H-terminated Si(110) (apart from the reaction site), band of the antisymmetric deformation of SiH3 bonded to Ge (4 modes per cell) at the reacting site after the step Si2H6(g) → SiH3* + SiH3* (at two bonded surface atoms (bare Ge and bare Ge)), 1.3 nm² cell by rev-vdW-DF2 (remark: the product may have lower forms) -> mean harmonic wavenumber weighted by IR intensity 902 1/cm
monoclinic ZrO2 in P21/c, Ga on Zr's site next to N on O's site, charge +2, at a 3-fold site of O, C1 symmetry, local vibrational mode: the only one by PBEsol at r2SCAN's lattice (remark: its lab check passed, but had no case like this) -> harmonic frequency 981 1/cm
α-cristobalite SiO2(101) with 4.9 single silanols per nm², band of the O-H stretch of weakly hydrogen-bonded OH bonded to Si (2 modes per cell) at the reacting site before the step O-H* + SiMe3Cl → O-SiMe2Cl* + CH4, 1.6 nm² cell by r2SCAN+rVV10 (remark: such values missed their lab check in r2SCAN+rVV10) -> mean harmonic wavenumber weighted by IR intensity 3696 1/cm, harmonic frequency with H replaced by D 2692 1/cm
(0001)-oriented β-Si3N4 with 6.0 NH2 and 6.0 NH surface species per nm², gain peak (mostly the N-H stretch of weakly hydrogen-bonded NH bonded to two Si) in the infrared difference spectrum (after less before, reacting groups only, field normal to the surface, 20 cm-1 line width) of the step N-H* + MoF6 → N-MoF5* + HF, 1.5 nm² cell by r2SCAN+rVV10 (remark: such values missed their lab check in r2SCAN+rVV10; the product may have lower forms) -> harmonic vibrational frequency 3452 1/cm